When half-Heusler ScRhTe is calculated with r²SCAN, the formation energy is -1.2 eV per atom.